Task: estimate the one-shot HSE06 on r2SCAN+rVV10 orbitals and geometries result for a free-standing (001) slab of polar orthorhombic (Pca21) ZrO2 with 6 cation layers (polar axis [001], 1×2 slab with 2 OH⁻ added to the positively poled face and 2 H⁺ to the negatively poled face, 2 Zr replaced by Gd and 1 O removed per 53 Å² cell, Gd in the outermost cation layer of the negatively poled face) (remark: the same calculation in r2SCAN+rVV10 missed its lab check; includes a lasting rearrangement of the host; the doped film is only metastable with the dopants in the middle; includes a rearrangement of a face with the dopants in the middle).
Answer: dopant segregation energy relative to the middle of the slab (negative = favorable) -0.233 eV per Gd

Task: estimate the r2SCAN+rVV10 result for a slab model of the monoclinic HfO2 (111) surface (P21/c, free-standing, 6 cation layers) (gadolinium doping in the outermost cation plane, 2 Gd in place of Hf plus 1 O vacancy per 49 Å², bare surfaces) (remark: this method missed its lab check).
Answer: dopant segregation energy relative to the middle of the slab (negative = favorable) -1.192 eV per Gd

Task: estimate the r2SCAN+rVV10 result for a slab model of the monoclinic Hf0.5Zr0.5O2 (001) surface (P21/c, free-standing, 6 cation layers) (Hf/Zr alternating planes, 2×1 cell, bare surfaces, 2 Gd_Hf and 1 V_O per 53 Å² cell, dopants in the subsurface cation layer of the face whose vacuum level was lower before doping) (remark: this method missed its lab check; includes a lasting rearrangement of the host).
Answer: dopant segregation energy relative to the middle of the slab (negative = favorable) 0.028 eV per Gd